Computed values

* L21 FeCo2Ge: PBEsol atomic volume 11.3 Å³/atom
* LiBiO3 in #148: SCAN average electron effective mass 0.38 m0